First-principles data

Crystal; Space group; Method; Calculated minimum direct band gap [eV]
monoclinic InGaAlP₃; Cm; HSE06@PBE; 2.410